DFT results

We ran r2SCAN meta-GGA on monoclinic Li3B4O6N (space group Cc, monoclinic) and found that its bulk elastic modulus is 200 GPa.
When rhombohedral NdTlTe2 (space group R-3m, rhombohedral) is calculated with r2SCAN+rVV10, the bulk elastic modulus is 34 GPa.
When hexagonal MoGaFeO6 (space group P-6m2, hexagonal) is calculated with r2SCAN+U, the bulk elastic modulus is 107 GPa.
We ran r2SCAN+rVV10 on Cs4SrCdTe4 (space group I222) and found that its bulk elastic modulus is 15 GPa.
When Mn2HgSn (space group C2/m) is calculated with r2SCAN+rVV10, the bulk elastic modulus is 73 GPa.
When Li5Mn7O16 (space group R3) is calculated with r2SCAN+U, the bulk elastic modulus is 126 GPa.
We ran r2SCAN meta-GGA on trigonal BiGeSbO6 (space group P312, trigonal) and found that its bulk elastic modulus is 159 GPa.
We ran DFT (PBEsol) on tetragonal AlFe4Nb2Ti (space group P4/mmm, tetragonal) and found that its bulk elastic modulus is 218 GPa.
When PtCuGe2 (space group Pnnm) is calculated with r2SCAN+rVV10, the bulk elastic modulus is 148 GPa.
When orthorhombic FLiBe (space group Pnma, orthorhombic) is calculated with r2SCAN+rVV10, the bulk elastic modulus is 60 GPa.
We ran DFT-LDA on orthorhombic PbFe5Y12 (space group Immm, orthorhombic) and found that its bulk elastic modulus is 65 GPa.
We ran r2SCAN meta-GGA on tetragonal Al8Fe3Mn (space group P42/mnm, tetragonal) and found that its bulk elastic modulus is 122 GPa.